DFT results

## NiCoO2 (#166), keeping the PtCoO2 lattice
PBEsol results
remark: doubtful
net magnetization: 0.11 μB per atom

## Zn2AgBiO4 (#26)
PBEsol results
E_form: -0.89 eV per atom

## In3GaAl2P6 (#156)
GFN1-xTB (tight binding) results
remark: without LO-TO splitting
ω_max(Γ): 390 cm⁻¹

## alpha-Co
PBE results
net magnetization: 1.62 μB per atom
experimental value: saturation moment per atom 1.715 μB (hcp, 0 K)

## W6MoN7 (#187), +3% (11-20) biaxial strain
optB86b-vdW results
calculated band gap: 0.00 eV

## TaNBr, 2D sheet
PBEsol results
remark: doubtful
work function Φ: 4.75 eV

## Nb3Co3Ge2Si (P-62m)
PET-OMat-S (machine-learned potential) results
average volume per atom: 14.1 Å³ per atom

## ScInN2 (#12), +4.5% (001) biaxial strain
PBEsol results
harmonic average of the effective mass of holes over crystal directions: 0.537 m_0
energy relative to the unstrained structure: 42.96 meV per atom
direction-averaged in-plane stress σ_ip (positive for tension): 11.52 GPa